Simulation summary

Ta in Im-3m, slip by 1/2[1-11] on (110), under 2% compressive biaxial strain in the plane by RPBE on r2SCAN geometries (remark: not checked against measurements) → unstable stacking fault energy (relaxed only along the normal) 680 mJ/m²
interstitial O2 molecule in 1:3:2 amorphous In-Ga-Zn oxide (ratio In:Ga:Zn), at a site beside a void where it rests at charge 0 as a triplet O2 molecule, with O bonded to In at 2.39 Å, and O bonded to Zn at 2.41 Å by HISS (remark: a learned potential made the glass; not checked against measurements, and a related check on crystals missed; one site in one model) → transition level below conduction band (0/-2) 1.47 eV, transition level below conduction band (0/-1) 1.78 eV, transition level below conduction band (-1/-2) 1.16 eV
Mo(110)-(2×1) with 0.5 ML of O in threefold hollow sites, surface O atom (bonded to 3 Mo, and to Si of the adsorbate; 0.3 Å above the adsorbate-free surface's top heavy atom) beside reacted SiH3(NiPr2) (split into C6H16NSi (on O) and H (on Mo)), adsorbed at an areal density of 0.89/nm² by RPBE ΔSCF on r2SCAN+rVV10 geometries (remark: its lab check passed, but had no case like this; other products may be lower) → core-level O 1s binding energy (from the Fermi level, calibrated to one measured line) 531.43 eV
IrH(PF3)2(ads) → Ir(PF3)2(ads) + H(ads) on IrAl(110) with mixed Al/Ir termination by harmonic transition-state theory on r2SCAN+rVV10//rev-vdW-DF2 (remark: the same calculation in rev-vdW-DF2 missed its lab check on barriers) → log10 of the forward rate constant in s⁻¹ (200 °C) 12.8, log10 of the forward rate constant in s⁻¹ (300 °C) 12.9, log10 of the forward rate constant in s⁻¹ (400 °C) 12.9, log10 of the backward rate constant in s⁻¹ (300 °C, per site at unit coverages) 9.1
interstitial oxygen impurity at the 61.9° asymmetrical (1 -5 5)/(-7 -1 1) boundary (Σ = 17) in CoSi2 (fluorite structure), ML-potential energy ranking 3 of 77 (1 = lowest energy), solute loading 0.99 atoms per nm² by r²SCAN (remark: not checked against measurements; may depend on the cell's size) → segregation energy from its most stable site in bulk CoSi2 (negative if bound) -1.37 eV
SiH3 adsorbate on the clean (110) surface of tungsten, molecularly adsorbed at 0.88 per nm² by vdW-DF2 (remark: partly dissociated, with a bond stretched by over 18%) → shortest bond from adsorbate Si to surface W 2.54 Å
gas-phase dissociation ZrCl3(StBu)⁻ → ZrCl2(StBu)⁻ (rearranged) + Cl by ωB97M-V//ωB97X-D3(BJ) (remark: not checked against measurements; a ground state's spin is unsure) → dissociation energy at 0 K 5.23 eV
the reaction NH3* + F* → NH2* + HF* on Al-terminated θ-CuAl2(001) by RPBE//rev-vdW-DF2 (remark: not checked against measurements) → reaction energy (each species adsorbed separately) 1.29 eV
Si2CN4 (silicon carbodiimide nitride) in Aea2, As_C center by DD-RSH-CAM (remark: a lower state may be missing; this method missed its lab check on levels) → zero phonon line (electron capture at charge 0) 4.58 eV, relaxation energy (electron capture at charge 0) 0.79 eV, mean phonon energy (electron capture at charge 0) 100 meV, lower bound on the Huang Rhys factor (electron capture at charge 0) 7.9, classical barrier to nonradiative capture (electron capture at charge 0) 4.57 eV, emission peak if radiative (electron capture at charge 0) 3.79 eV
surface-hydroxylated m-HfO2(-111) (2.3 OH_t and 2.3 OH_br per nm²), C atom (in C5MoO5; bonded to O and Mo; C-O 1.14 Å, C-Mo 2.08 Å; one of 4 alike) of the adsorbed product of the step Mo(CO)6 → Mo(CO)5* + CO, adsorbed at an areal density of 0.76/nm² by r2SCAN ΔSCF on r2SCAN+rVV10 geometries (remark: its lab check passed, but had no case like this; the product may have lower forms) → core-level C 1s binding energy (from the vacuum level of the adsorbate-free surface, calibrated to one measured line) 292.18 eV
glassy In2O3, In atom (with a share of the trapped electrons; neighbours O at 2.12, 2.15, 2.28, 2.28 and 2.44 Å; nearest metal In at 3.09 Å; 2.09 Å from the defect) at an O vacancy (charge 0; the missing O was bonded to 3 In; nearest metals In at 1.7 Å, In at 2.1 Å, In at 2.3 Å, In at 3.3 Å and In at 4.0 Å) by HSE06 ΔSCF on r2SCAN geometries (remark: not checked against measurements; a learned potential made the glass; the structure isn't a minimum in HSE06; it may ionize in a larger cell) → core-level In 3d binding-energy shift (relative to its element's mean in the defect-free film) -0.11 eV
the gas-phase dissociation AuH⁻ → Au + H⁻ by ωB97M-V//ωB97X-D3(BJ) (remark: not checked against measurements) → dissociation energy at 0 K 2.86 eV
hydroxylated α-cristobalite SiO2(101) with 4.9 single silanols per nm², etch step (*O)3SiF + H2O(g) → (*O)2SiF(OH) + *OH (H2O breaking the Si-O back bond), 1.63 nm² surface cell by transition-state theory on HSE06-D3(BJ)//r2SCAN+rVV10 (remark: r2SCAN+rVV10 missed its lab check on barriers; a higher saddle may lie on the way) → log10 of the rate of crossing the barrier in s⁻¹ (from the gas at 1 Torr, per free site, 25 °C) -16.6, log10 of the rate of crossing the barrier in s⁻¹ (from the gas at 1 Torr, per free site, 250 °C) -8.6, log10 of the rate of crossing the barrier in s⁻¹ (from the gas at 1 Torr, per free site, 600 °C) -4.2, log10 of the rate constant of crossing the barrier in s⁻¹ (from the adsorbed state, 25 °C) -16.1, log10 of the rate constant of crossing the barrier in s⁻¹ (from the adsorbed state, 250 °C) -3.9, log10 of the rate constant of crossing the barrier in s⁻¹ (from the adsorbed state, 600 °C) 2.5
amorphous indium-gallium oxide (1:2 In:Ga), Ga atom (bonded to 4 O; to 5 O without the defect; 1.75 Å from the defect) at an O vacancy (charge 0; the missing O was bonded to 2 In and 2 Ga; nearest metals Ga at 1.8 Å, In at 1.8 Å, Ga at 2.2 Å, In at 2.8 Å and Ga at 3.5 Å) by r²SCAN (remark: not checked against measurements; a learned potential made the glass; includes a lasting rearrangement of the glass; with the core hole its sign may differ) → initial-state Ga 1s binding-energy shift (relative to its element's mean in the defect-free film) 0.16 eV, initial-state Ga 1s binding-energy shift (relative to the same atom without the defect) 0.03 eV
a-InGaZnO4 cooled at a rate of 270 × 10¹² K/s, O atom (neighbours Ga at 1.84 Å (which has 5 O), Zn at 1.92 Å (4 O), In at 2.10 Å (5 O)), undefected host, quenched structure no. 3, broadening width 1 eV, energies corrected to reproduce the experimental peak in ZnO by r2SCAN with a full core hole (remark: such values missed their lab check; a learned potential made the glass) → onset of the O K-edge absorption (where the cross-section reaches 0.25 Mb) 531.50 eV, centroid of the O K-edge absorption (over 528 to 548 eV) 538.66 eV, peak energy of the O K-edge absorption (1st of 3 peaks) 535.7 eV, peak energy of the O K-edge absorption (2nd of 3 peaks) 540.1 eV, peak energy of the O K-edge absorption (3rd of 3 peaks) 545.4 eV
polar orthorhombic (Pca21) HfO2 with Sn on 6.25% of the cation sites, σ = 0, single SQS configuration, Hf30Sn2O64 by r²SCAN (remark: not checked against measurements) → Hill bulk modulus 202 GPa, Hill shear modulus 114 GPa
isolated He⁰–Cs⁰ atom pair, lowest electronic state found, head-on collision, vs. center-of-mass energy by scalar-relativistic CCSD(T) (remark: not checked against measurements; a point of its curve is missing) → distance of closest approach (at 3000 eV) 0.1701 Å
hydroxylated (-111) surface of monoclinic ZrO2, with 4.5 bridging OH groups per nm², reaction O-H* + MoO2Br2 → O-MoO2Br* + HBr, 1.33 nm² supercell by optB88-vdW//r2SCAN+rVV10 (remark: r2SCAN+rVV10 missed its lab check on barriers; includes a rearrangement of the surface; the adsorbed molecule has a nearly broken bond) → activation barrier (from the adsorbed state) 0.53 eV
c-elemental silicon, Si_i-Ge_Si associate, charge +1, spin 1/2, about Cs symmetry, nucleus: Ge with 4 Si at 2.39 to 2.43 Å, part of the defect, 3.09 Å from the atom with the most spin by HSE (remark: this charge is never the stable one; the isotropic part lacks core polarization) → principal ⁷³Ge hyperfine value (smallest in size) -8.88 MHz, principal ⁷³Ge hyperfine value (middle in size) -9.03 MHz, principal ⁷³Ge hyperfine value (largest in size) -10.8 MHz
amorphous gallium-zinc oxide (5:1 Ga:Zn), O atom (bonded to 2 Ga and 1 Zn; 2.79 Å from the defect) at interstitial H (charge +1; as a hydroxyl; nearest metals Ga at 2.5 Å, Zn at 2.6 Å, Ga at 2.8 Å, Ga at 3.4 Å and Zn at 3.5 Å) by HSE06 on r2SCAN geometries (remark: such values missed their lab check; a learned potential made the glass; includes a lasting rearrangement of the glass) → quadrupole coupling C_Q of ¹⁷O 6.14 MHz
TaN in P-6m2, free-standing 0.73 nm diameter [10-10] nanowire, 20 atoms per repeat, as Ta10N10, 300 K, current along the wire by PBEsol on rescaled r2SCAN geometries (remark: not checked against measurements; gapped, so only thermal carriers conduct and the value is very unsure) → ballistic conductance 0.446 G₀, ballistic conductance per cross-sectional area 0.0824 ×10¹⁵ S/m², ratio to the bulk's ballistic conductance per area 1.78, ratio to the bulk's conductivity (at the same constant relaxation time) 0.523, share of the ballistic conductance in the majority spin channel 52 %
reaction of the HF2⁻ anion with GeH(OH)2–SiH3 (model compound for SiGe) that cleaves the Ge–Si linkage in water, 3 additional explicit water molecules, 1 M etchant, direct pathway without adduct formation by r2SCAN-D4/SMD//B3LYP-D4 (remark: this method missed its lab check) → Gibbs energy of the reactant complex relative to the separated reactants (25 °C) 9.8 kJ/mol, Gibbs energy of the first transition state relative to the separated reactants (Ge-F forms, Ge-Si breaks and 2 H transfers, 25 °C) 134.1 kJ/mol, Gibbs energy of the intermediate relative to the separated reactants (with the bond broken and a new group on the center, 25 °C) 119.5 kJ/mol, Gibbs energy of the second transition state relative to the separated reactants (3 H transfers, 25 °C) 111.9 kJ/mol, Gibbs energy of the product complex relative to the separated reactants (25 °C) -31.5 kJ/mol
3-layer MoSe2 nanosheet with AbA CaC AbA interlayer registry, registry given bottom first, anions in caps, symmetric dual-gate FET doping, electronic T = 300 K, frozen ions by DFT-LDA (remark: not checked against measurements; rough if the carriers fill a light pocket) → Fermi level minus the valence band maximum with 3×10¹³ holes per cm² -68 meV, Fermi level minus the valence band maximum with 1×10¹³ holes per cm² -9 meV, Fermi level minus the valence band maximum with 0.3×10¹³ holes per cm² 31 meV, Fermi level minus the conduction band minimum with 0.3×10¹³ electrons per cm² -67 meV, Fermi level minus the conduction band minimum with 1×10¹³ electrons per cm² -33 meV, Fermi level minus the conduction band minimum with 3×10¹³ electrons per cm² 2 meV
substitutional Ag impurity at a lattice site 3.7 Å beneath the (100) surface of Rh by BEEF-vdW on rescaled rev-vdW-DF2 geometries (remark: the same calculation in rev-vdW-DF2 missed its lab check on pure metals) → substitution energy (Ag taken from solid Ag, Rh returned to solid Rh) 1.09 eV
gas-phase dissociation SnEtCl3 → SnCl3 + C2H5 by ωB97M-V//ωB97X-D3(BJ) (remark: not checked against measurements) → bond dissociation energy at 0 K 2.77 eV
gas-phase dissociative electron attachment e⁻ + Si(vinyl)F2 → Si(vinyl)F⁻ + F by ωB97M-V//ωB97X-D3(BJ) (remark: not checked against measurements) → thermochemical threshold energy at 0 K 4.24 eV
the gas-phase dissociative electron attachment e⁻ + EtCOOH → CH3CH2CO2⁻ + H, parent molecule: propionic acid by r2SCAN-D4//ωB97X-D3(BJ) (remark: not checked against measurements) → thermochemical threshold energy at 0 K 1.35 eV
gas-phase dissociative ionization e⁻ + CF3CH=CHCF3 → CF3CHCH⁺ + CF3 + 2 e⁻, parent molecule: (E)-1,1,1,4,4,4-hexafluoro-2-butene by B2GP-PLYP-D3(BJ)//ωB97X-D3(BJ) (remark: this method's mean absolute error is over its lab check's limit) → thermochemical threshold energy at 0 K 13.85 eV
a-SiC:H with 42 at.% H (modeled as Si40C44H60), reaction Si-H + H2O → Si-OH + H2 of one molecule with one Si-H bond, at one 1.49 Å Si–H bond selected for a low product energy, attacked Si coordinated by 1 H and 3 C, leaving H by 1 Si by transition-state theory on r2SCAN+rVV10 (remark: not checked against measurements; the glass is a bond-switching model; may be several orders of magnitude too high; no tunnelling or back reaction) → log10 of the rate constant in s⁻¹ (once the molecule is beside the bond, 25 °C) -18.6, log10 of the rate per bond in s⁻¹ (in equilibrium with the gas at 1 bar, 25 °C) -19.3
3C-carborundum, O_C center, 3C polytype, charge +1, spin 1/2, about Td symmetry, nucleus: C with 4 Si at 1.88 to 1.89 Å, 3.59 Å from the atom with the most spin, mean of 6 alike by DD-PBE0 on HSE06 geometries (remark: the cell is far too small for this state) → isotropic ¹³C hyperfine coupling a 17.3 MHz, axial ¹³C hyperfine coupling b (A∥ = a + 2b) -0.03 MHz, net spin on the atom (in its Voronoi cell) 0.003 electrons
the reaction CH2CHCC* → CHCHCC* + H* on Al-terminated Al3Ta(110) by optB88-vdW//rev-vdW-DF2 (remark: not checked against measurements) → reaction energy (each species adsorbed separately) 0.46 eV
the reaction HCHO* → HCO* + H* on Co/Si-terminated CoSi(100) by harmonic transition-state theory on RPBE//rev-vdW-DF2 → log10 of the forward rate constant in s⁻¹ (200 °C) 9.1, log10 of the forward rate constant in s⁻¹ (300 °C) 9.8, log10 of the forward rate constant in s⁻¹ (400 °C) 10.3, log10 of the backward rate constant in s⁻¹ (300 °C, per site at unit coverages) 10.0, log10 of the reaction probability per collision from the gas (300 °C) -0.8